{"compound": "orthorhombic NiGeS3", "space_group": "Amm2", "method": "r2SCAN+rVV10", "b-axis electron effective mass [m₀]": 0.49, "electron effective mass along the a axis [m₀]": 0.59}
{"compound": "LaHBr2", "space_group": "P63/mmc", "method": "r2SCAN+rVV10", "electron mass m* in the basal (ab) plane [m₀]": 3.1, "c-axis electron effective mass [m₀]": 17}
{"compound": "rhombohedral UIn2NaCl6", "space_group": "R3", "method": "r2SCAN+U", "electron mass m* in the basal (ab) plane [m₀]": 1.2, "c-axis electron effective mass [m₀]": 0.80}
{"compound": "tetragonal ErSF", "space_group": "P4/nmm", "method": "r2SCAN", "electron mass m* in the basal (ab) plane [m₀]": 0.30, "c-axis electron effective mass [m₀]": 0.92}